| Compound | Space group | Case | Theory | Remark | Result |
|---|---|---|---|---|---|
| Na2TiF6 | P-31m, #162 | S on the F site (SF), 1 in every 18 substituted | r2SCAN | doubtful | theoretical widest gap near the Fermi level 1.494 eV |
| La3Ni2Si3 | Cmcm, #63 | - | N12 | - | density of states within about 0.4 eV of the Fermi level 0.741 states/eV per atom |